Q: What does DFT-LDA give for WSnTe3Se (space group C2/m) (remark: doubtful: it includes the strain energy of another functional's geometry)?
A: The WSnTe4–WSnSe4 mixing energy (Imma endmembers as reference) is 2.384 meV per atom.